First-principles data

HSE06 on r2SCAN geometries run on InGaZnO₄ in the amorphous phase, Ga atom (bonded to 4 O; 3.86 Å from the defect) at an O vacancy holding one H (charge -1; as H on metal; the missing O was bonded to 1 Ga and 2 Zn; nearest metals Ga at 1.8 Å, Zn at 2.1 Å, In at 2.5 Å, Zn at 3.0 Å and Zn at 3.4 Å) (remark: such values missed their lab check; a learned potential made the glass; metals trap two of the electrons, and in HSE06 such forms are almost never as stable as charge +1; includes a lasting rearrangement of the glass; the sign means little, as η is near 1) finished: quadrupole coupling C_Q of ⁷¹Ga = -14.9 MHz
DFT (r2SCAN) run on indium gallium oxide (amorphous, 1 In per 1 Ga), Ga atom (bonded to 4 O; 3.24 Å from the defect) at interstitial H (charge -1; as a hydroxyl; nearest metals In at 2.4 Å, Ga at 2.5 Å, In at 2.5 Å, In at 2.7 Å and Ga at 3.0 Å) (remark: such values missed their lab check; a learned potential made the glass; metals trap two of the electrons, and in HSE06 such forms are almost never as stable as charge +1; includes a lasting rearrangement of the glass) finished: quadrupole coupling C_Q of ⁷¹Ga = -6.9 MHz, field-gradient asymmetry η = 0.61
HSE06 on r2SCAN geometries run on Ga₂O₃ in the amorphous phase, Ga atom (bonded to 4 O; 3.07 Å from the defect) at an O vacancy holding two H (charge +2; as one H on metal and a hydroxyl; the missing O was bonded to 3 Ga; nearest metals Ga at 1.8 Å, Ga at 1.9 Å, Ga at 2.4 Å, Ga at 3.1 Å and Ga at 3.5 Å) (remark: such values missed their lab check; a learned potential made the glass) finished: quadrupole coupling C_Q of ⁷¹Ga = 28.1 MHz
DFT (r2SCAN) run on indium gallium oxide (amorphous, 1 In per 5 Ga), Ga atom (with a share of the trapped electrons; neighbours O at 1.84, 1.87 and 1.93 Å; nearest metal Ga at 2.43 Å; 4.58 Å from the defect) at an O vacancy holding one H (charge -1; as H on metal; the missing O was bonded to 3 Ga; nearest metals Ga at 1.9 Å, Ga at 2.0 Å, Ga at 2.6 Å, Ga at 3.2 Å and Ga at 3.4 Å) (remark: such values missed their lab check; a learned potential made the glass; metals trap two of the electrons, and in HSE06 such forms are almost never as stable as charge +1) finished: quadrupole coupling C_Q of ⁷¹Ga = 21.2 MHz, field-gradient asymmetry η = 0.60
HSE06 on r2SCAN geometries run on amorphous In-Ga-Zn oxide (In:Ga:Zn = 1:3:2), Ga atom (neighbours O at 1.84, 1.86 and 1.91 Å; H at 1.60 Å; nearest metal Ga at 2.84 Å; 1.6 Å from the defect) at an O vacancy holding one H (charge +1; as H on metal; the missing O was bonded to 1 In and 3 Ga; nearest metals Ga at 1.6 Å, Ga at 2.3 Å, In at 2.4 Å, Ga at 2.5 Å and Ga at 3.1 Å) (remark: such values missed their lab check; a learned potential made the glass) finished: quadrupole coupling C_Q of ⁷¹Ga = 18.3 MHz, field-gradient asymmetry η = 0.64
r2SCAN with semicore states run on amorphous In-Ga-Zn-O (In:Ga:Zn = 3:2:1), Ga atom (bonded to 4 O at 1.84 to 1.89 Å), melt-quench model no. 1, without defects (remark: such values missed their lab check; a learned potential made the glass) finished: quadrupole coupling C_Q of ⁷¹Ga = 21.8 MHz
DFT (r2SCAN) run on indium gallium oxide (amorphous, 1 In per 2 Ga), Ga atom (bonded to 5 O; 2.61 Å from the defect) at an O vacancy (charge +2; the missing O was bonded to 1 In and 2 Ga; nearest metals Ga at 2.1 Å, In at 2.1 Å, Ga at 2.2 Å, Ga at 2.6 Å and Ga at 3.4 Å) (remark: such values missed their lab check; a learned potential made the glass; includes a lasting rearrangement of the glass; the sign means little, as η is near 1) finished: quadrupole coupling C_Q of ⁷¹Ga = -6.2 MHz, field-gradient asymmetry η = 0.92
LAK on r2SCAN geometries run on gallium zinc oxide (amorphous, 5 Ga per 1 Zn), Ga atom (bonded to 5 O; 3.81 Å from the defect) at interstitial H (charge -1; as H on metal; nearest metals Ga at 1.6 Å, Ga at 2.4 Å, Ga at 2.9 Å, Ga at 3.0 Å and Zn at 3.1 Å) (remark: such values missed their lab check; a learned potential made the glass; usually not the lowest form at this charge) finished: quadrupole coupling C_Q of ⁷¹Ga = 25.8 MHz
HSE06 on r2SCAN geometries run on amorphous In-Ga-Zn oxide (In:Ga:Zn = 2:1:1), Ga atom (bonded to 4 O; 3.54 Å from the defect) at interstitial H (charge +1; as a hydroxyl; nearest metals In at 2.4 Å, In at 2.5 Å, Ga at 2.6 Å, In at 2.8 Å and In at 3.0 Å) (remark: such values missed their lab check; a learned potential made the glass) finished: quadrupole coupling C_Q of ⁷¹Ga = 17.1 MHz
HSE06 on r2SCAN geometries run on amorphous Ga-Zn oxide (Ga:Zn = 2:1), Ga atom (bonded to 4 O at 1.82 to 1.87 Å) (the higher in coupling of 2 such), defect-free, quenched sample 1 (remark: such values missed their lab check; a learned potential made the glass) finished: quadrupole coupling C_Q of ⁷¹Ga = 17.8 MHz
r2SCAN with semicore states run on gallium zinc oxide (amorphous, 1 Ga per 2 Zn), Ga atom (bonded to 4 O at 1.83 to 1.85 Å), melt-quench model no. 1, without defects (remark: such values missed their lab check; a learned potential made the glass) finished: quadrupole coupling C_Q of ⁷¹Ga = -8.0 MHz
DFT (r2SCAN) run on amorphous In-Ga oxide (In:Ga = 2:1), Ga atom (bonded to 4 O at 1.81 to 1.88 Å) (the higher in coupling of 2 such), defect-free, quenched sample 1 (remark: such values missed their lab check; a learned potential made the glass) finished: quadrupole coupling C_Q of ⁷¹Ga = 25.7 MHz, field-gradient asymmetry η = 0.33
LAK on r2SCAN geometries run on amorphous In-Ga-Zn oxide (In:Ga:Zn = 1:3:6), Ga atom (bonded to 4 O at 1.81 to 1.91 Å), defect-free, quenched sample 4 (remark: such values missed their lab check; a learned potential made the glass) finished: quadrupole coupling C_Q of ⁷¹Ga = 19.8 MHz